DFT results

We ran HISS on a nanosheet of NbWS3Se in Pm, #6 (2 monolayers) (remark: doubtful) and found that its electron work function is 5.9 eV. We ran DFT-PBEsol on a (110) slab of intermetallic LaSc2Al3 (approximately 12 Å thick, indexed in the ordered unit cell, with Ga on the outermost Al sites) and found that its electron work function is 3.4 eV. When the (11-20) surface of Ti2N in P-31m (10.2 Å film) is calculated with DFT-r2SCAN, the electron work function is 3.3 eV. When Ge3Si2C (11-20) in P3m1, #156 (5.5-Å-thick slab) is calculated with GAM, the electron work function is 4.5 eV. We ran HISS on a (100) slab of intermetallic BaMgAu2Zn (~9 Å thick, outermost Au replaced by Pd) and found that its electron work function is 3.2 eV. When intermetallic Ag3Cu4 (11-20) in R-3m, #166 (4.1-Å-thick slab) is calculated with DFT-PBEsol (remark: doubtful: the k-mesh, or the interpolation on it, may be too coarse), the electron work function is 4.4 eV. When intermetallic MnFe2Ni2 (110) in P4/mmm, #123 (5.2-Å-thick slab) is calculated with DFT-HSE06, the electron work function is 4.2 eV. When intermetallic ScZrRuAg (110) in P4mm, #99 (6.7-Å-thick slab) is calculated with DFT-PBEsol, the electron work function is 4.0 eV.